Simulation summary

r2SCAN+rVV10 predicts that the band of the umbrella of CH3 bonded to Si (3 modes per cell) at the reacting site after the step O-H* + SiMe3(NMe2) → O-SiMe3* + HNMe2 on α-quartz SiO$_{2}$(0001) with a geminal silanol density of 9.7 nm⁻² (cell covering 1.4 square nanometres) (remark: such values missed their lab check in r2SCAN+rVV10; the product may have lower forms) has a harmonic wavenumber of the band's lowest mode of 1265 cm-1, a harmonic wavenumber of the band's highest mode of 1274 cm-1, a harmonic wavenumber (as seen by a field normal to the surface) of 1273 cm-1 and a harmonic wavenumber (as seen by a field parallel to the surface) of 1266 cm-1.